First-principles data

We ran r²SCAN on a tin substitutional on titanium (Sn(Ti)) in SrPbTi₂O₆ (Pmm2, no. 25) (1 out of 8) and found that its lattice constant a is 3.925 angstrom, its b lattice parameter is 7.867 angstrom, its c-axis lattice parameter is 4.040 angstrom, its mean distance between the dopant and its 6 nearest neighbours is 2.046 angstrom and its change in average atomic volume is 0.841 %.
When a germanium substitutional on phosphorus (Ge(P)) (next to 1 In and 3 Tl) in TlInP₂ (Cm, no. 8) (-2% biaxial strain in the (112̄0) plane (cubic {110}), 5.56% Ge substitution) is calculated with GGA-PBE, the lattice constant a is 7.245 angstrom, the b lattice parameter is 4.352 angstrom, the c-axis lattice parameter is 7.243 angstrom, the mean distance between the dopant and its 4 nearest neighbours is 2.630 angstrom and the change in average atomic volume is 0.547 %.